AsCuSe (Cmc2<sub>1</sub>)
functional: DFT-HSE06
calculated E<sub>g</sub>^dir: 0.54 eV

H<sub>2</sub>MgO<sub>4</sub>V (P2<sub>1</sub>/c)
functional: DFT-HSE06
calculated E<sub>g</sub>^dir: 2.64 eV